First-principles data

LDA on PBEsol geometries predicts that disorder due to antisite defects in orthorhombic PtSi (Pnma, orthorhombic) (degree of long-range order η = 0.50, 1 for perfect order, 0 for a random alloy) (remark: the perfect host distorts too; the lattice partly rebuilt itself on relaxing; a cell changed shape, which a film might not allow; not fully relaxed) has a Fermi-level DOS per atom of 0.31 states/(eV atom) and a ΔE per atom with respect to the ideal crystal of 0.247 eV atom⁻¹. HISS gives a nearest-neighbor S_O–V_O pair in α-quartz SiO₂ (M_tot = 1 μ_B at q = +1, M_tot = 0 μ_B at q = 0, metastable state at q = 0) (remark: one charge is never the lowest (negative U); such values missed their lab check) a relaxation energy in charge state +1, from the equilibrium geometry of charge state 0 of 1.49 eV, a dimensionless Huang–Rhys coupling constant S for the defect relaxing in charge state +1 from its charge 0 geometry of 35, an effective phonon energy at charge +1, +1/0 configuration coordinate of 36 meV, a relaxation energy in charge state 0, from the equilibrium geometry of charge state +1 of 1.55 eV, a dimensionless Huang–Rhys coupling constant S for the defect relaxing in charge state 0 from its charge +1 geometry of 34 and an effective phonon energy at charge 0, +1/0 configuration coordinate of 38 meV. r2SCAN gives Clᵢ in rhombohedral Al₅Mo (R-3c, rhombohedral) (remark: not checked against measurements) an E_f − E_f,min for Cl sites, Al-rich limit bounded by zero native defect formation energy of 2.52 eV, an E_f − E_f,min for Cl sites, Mo-rich limit bounded by zero native defect formation energy of 2.01 eV and a formation energy relative to the most stable Cl site, at the midpoint of the chemical potential range of 1.74 eV. r2SCAN with HSE06 band edges gives interstitial Cu in B-Nb2O5 (C2/c) (remark: a lower state may be missing; less sure for a partly filled d or f shell; an unsure finite-size correction; the carriers may be the host's own; a charge may not be stable; the host's gap is unsure) a (+5/+4) level relative to the valence band maximum of 0.36 eV and a (+5/+4) level's depth below the conduction band minimum of 3.70 eV.